Simulation summary

monoclinic MgNiGe$_2$O$_6$ (C2/c), (1 1 0)-oriented surface by r²SCAN => valence band maximum below the vacuum level 6.52 eV
CuGa2O2(AsO4) (C2/c), (021) surface by r²SCAN => valence band maximum below the vacuum level 6.18 eV
orthorhombic RuTeS (Pbca), (0 0 1)-oriented surface by r²SCAN => valence band maximum below the vacuum level 4.59 eV
orthorhombic Ba$_2$In$_2$O$_5$, (0 1 0)-oriented surface by r²SCAN => valence band maximum below the vacuum level 5.41 eV
orthorhombic NaV$_2$O$_4$F (Pmmn), (0 0 1)-oriented surface by r²SCAN => valence band maximum below the vacuum level 3.97 eV
SrPa2O6 (I4/mmm), (100) surface by r²SCAN => valence band maximum below the vacuum level 4.95 eV
monoclinic CaMnSiO$_5$ (C2/c), (1 0 0)-oriented surface by r²SCAN => valence band maximum below the vacuum level 6.79 eV
LiBiMgO4 (P4122), (110) surface by r2SCAN+rVV10 => valence band maximum below the vacuum level 6.46 eV
cubic Li$_4$MgZn$_3$N$_4$ (P$\bar{4}$3m), (1 1 0)-oriented surface by r²SCAN => valence band maximum below the vacuum level 3.98 eV
Mg4Se3S (P-6m2), (11-28) surface by r2SCAN+rVV10 => valence band maximum below the vacuum level 5.36 eV
tetragonal TlGa$_3$N$_4$ (I$\bar{4}$2m), (1 0 2)-oriented surface by r²SCAN => valence band maximum below the vacuum level 5.70 eV
monoclinic AcNbO$_4$ (P2$_1$/c), (1 1 0)-oriented surface by r2SCAN+rVV10 => valence band maximum below the vacuum level 7.09 eV